When the monoclinic Sr2Mg3Cu2(001) surface in C2/m (outermost layer Mg, subsurface Cu and, on the other side, outermost layer Cu, subsurface Sr) is calculated with r2SCAN meta-GGA, the mean surface energy is 0.73 J/m² and the mean tensile surface stress averaged over directions is 0.6 N/m.